We ran harmonic transition-state theory on RPBE//rev-vdW-DF2 on the conversion of star-type C4* to CCC* by loss of C* on the (211) face of Ir (star-C4: three bare carbon atoms around a fourth) and found that its base-10 logarithm of the per-site reverse rate constant in s⁻¹ at 300 °C and unit coverages is -1.4. When the reaction SiHCl3* → SiCl3* + H* on Co/Si-terminated CoSi2(110) is calculated with harmonic transition-state theory on optB88-vdW//rev-vdW-DF2 (remark: the same calculation in rev-vdW-DF2 missed its lab check on barriers; it probably has a faster way to split; no saddle was found on the path), the base-10 logarithm of the per-site reverse rate constant in s⁻¹ at 300 °C and unit coverages is 6.6 and the log10 of the reactive uptake coefficient per gas-surface collision at T = 300 °C is 0.0. When the formation of Al(N(CH3)2)2Cl* and TaCl4* from Al(N(CH3)2)2* and TaCl5* on the Al termination of Al3Ta(110) is calculated with harmonic transition-state theory on optB88-vdW//rev-vdW-DF2 (remark: the same calculation in rev-vdW-DF2 missed its lab check on barriers; the program warned about an electronic state), the base-10 logarithm of the per-site reverse rate constant in s⁻¹ at 300 °C and unit coverages is -1.2. When the decomposition of surface-bound SiCl(CH3)3 to surface-bound Si(CH3)3 and chlorine adatom on W(110) is calculated with harmonic transition-state theory on RPBE//rev-vdW-DF2, the base-10 logarithm of the per-site reverse rate constant in s⁻¹ at 300 °C and unit coverages is -0.6 and the log10 of the reactive uptake coefficient per gas-surface collision at T = 300 °C is -12.1.